r2SCAN on HSE06 geometries run on diamond cubic silicon, Sb_Si-Au_Si associate, charge +1, spin 1/2, about Cs symmetry, nucleus: Sb with 3 Si at 2.53 to 2.54 Å and 1 Au at 2.61 Å, part of the defect, 4.08 Å from the atom with the most spin (remark: the ground state is unsure; the isotropic part lacks core polarization; in a test radical the isotropic part was over 25% off the all-electron value) finished: isotropic ¹²¹Sb hyperfine coupling constant = -34.4 MHz, axial component (A∥ − A_iso)/2 of the antimony-121 hyperfine tensor = 7.49 MHz